Simulation summary

Crystal	System	Method	Remark	Result
B2H6 adsorbate on a hydroxylated monoclinic HfO2(001) surface with a bridging OH coverage of 7.6 per nm²	associative (non-dissociative) adsorption at 0.95 nm⁻²	r2SCAN+rVV10	not checked against measurements; at best metastable, as a reacted form is lower in r2SCAN+rVV10	electronic adsorption energy ΔE_ads, exothermic negative -0.43 eV
H2O2 on a fluorinated rutile SnO2(110) slab with 4.7 terminal and 4.7 bridging F per square nanometre	associative (non-dissociative) adsorption at 0.78 nm⁻²	r2SCAN+rVV10	not checked against measurements; the gap nearly closes, so it's sensitive to the cell and method; depends on the slab's thickness	electronic adsorption energy ΔE_ads, exothermic negative -0.66 eV
O2 on CH2CHCH2/Ir(211) at a precoverage of 1.8 CH2CHCH2/nm²	simulation cell of 1.09 nm² in the surface plane	RPBE//rev-vdW-DF2	the same calculation in rev-vdW-DF2 missed its lab check on clean surfaces	adsorbate binding energy (negative = attractive) -1.92 eV
PF3 adsorbate on a Mo/Si-terminated (110) slab of tetragonal MoSi2	-	RPBE//rev-vdW-DF2	the same calculation in rev-vdW-DF2 missed its lab check	adsorbate binding energy (negative = attractive) -1.16 eV; formation energy w.r.t. HF(g) + PH3(g) + H2(g) -2.17 eV